Simulation summary

AlCl₆Y in C2 / HSE06+D3 / cell volume per atom 27 Å^3/atom
As₄HgMgPb₂ in I-4 / GAM / lowest optical phonon frequency at Γ (imaginary shown as negative) 34.41 cm^-1
AsCu₃Te₄ in Pmn2₁, -0.75% biaxial strain in the (001) plane / r²SCAN / longest Te–neighbour distance in the first coordination sphere 2.700 Å / ε_zz (z normal to the (001) plane) 0.514 %
NbGaF3 in Pm-3m / LDA (VWN) / D(E) averaged from about 0.2 eV below to about 0.2 eV above E_F 1.213 states/eV per atom